First-principles data

molybdenum zinc boride (MoZnB4) (Immm) by GGA-PBEsol → ρ(300 K) 32.5 μΩ cm